DFT results

With r2SCAN+rVV10, we obtain for the (102) face of HgBeTe2 in I-42d an ionization energy of 5.3 eV.
Calculations on the (0001) surface of RbScO2 in P63/mmc with DFT-r2SCAN yield an ionization energy of 1.3 eV.
Calculations on the (110) surface of AgZnGaTe3 in I-42d with DFT-r2SCAN yield an ionization energy of 5.4 eV.
Calculations on the (0001) face of Ge2As2Te5 in P-3m1 with r2SCAN+rVV10 yield an ionization energy of 4.9 eV.